We ran PBEsol on a two-dimensional structure of MoSe4Ta (under an in-plane biaxial strain of +1.2%) and found that its calculated band-gap energy is 0.00 eV.